Calculated properties

Q: What does r2SCAN molecular dynamics give for the recoil ejection of SiF from the surface of β-Si3N4(0001) with 6.0 F and 6.0 NH per nm² (individual trajectory after a 21.86 eV surface-normal kick toward the vacuum on SiF as a whole, linked to the slab by 3 Si–N bonds, its Si located 1.28 Å below the uppermost atom, 1.50 nm² cell at 0 K)?
A: The highest force resisting detachment of SiF from the surface is 9.38 eV/Å, the vertical displacement of SiF at maximum force is 1.03 Å, the SiF(NH) desorption angle, measured from the normal as it comes clear is 50 degrees, the surface-parallel component of the SiF(NH) translational energy at escape is 1.14 eV, the rotation-vibration kinetic energy of the SiF(NH) fragment as it breaks free of the surface is 2.95 eV and the kinetic energy in the slab upon escape of the SiF(NH) species is 2.51 eV.